DFT results

vdW-DF2 run on K2Rb2OBr2 (space group I4/mmm) finished: theoretical direct band gap = 0.492 eV
DD-RSH-CAM run on Mg2Be2Se3Te (space group R3m) finished: theoretical direct band gap = 2.651 eV
HSE06 run on Ba4P2O (space group Cmce), +1% biaxial strain in the (001) plane, other dimensions held finished: theoretical direct band gap = 1.633 eV, total energy per atom referenced to zero strain = 1.806 meV per atom, mean in-plane stress (negative in compression) = 0.893 GPa
HISS run on Si6CSn2Ge3 (space group C2) finished: theoretical direct band gap = 0.756 eV
GGA-PBEsol run on CsAlS2 (space group C2/c), +0.8% uniaxial strain along [010] finished: theoretical direct band gap = 3.458 eV
HSE06 run on As4SiS8 (space group F-43m), under an applied pressure of 1 GPa finished: theoretical direct band gap = 2.371 eV
HSE06 run on Zn3PI3 (space group Pm) finished: theoretical direct band gap = 3.030 eV
optB88-vdW run on Ba4SiGeO8 (space group Pmn21), at 4 GPa finished: theoretical direct band gap = 4.751 eV